Computed values

AlN, Zr_Al–Hᵢ center, charge +1, spin 1/2, about Cs symmetry, nucleus: Al with 4 N at 1.88 to 1.90 Å, 4.06 Å from the atom with the most spin; r²SCAN on HSE06 geometries (remark: this charge is never the stable one; the isotropic part lacks core polarization); ²⁷Al isotropic hyperfine coupling constant 20.6 MHz; ²⁷Al dipolar hyperfine coupling b (A∥ = a_iso + 2b) 2.17 MHz
sapphire (Al₂O₃), Cl_O–Zr_Al center, charge +1, spin 1/2, about C1 symmetry, nucleus: Al with 6 O at 1.80 to 1.99 Å, 3.18 Å from the atom with the most spin; PBEsol on HSE06 geometries (remark: the isotropic part lacks core polarization); ²⁷Al isotropic hyperfine coupling constant 17.5 MHz; ²⁷Al dipolar hyperfine coupling b (A∥ = a_iso + 2b) 0.78 MHz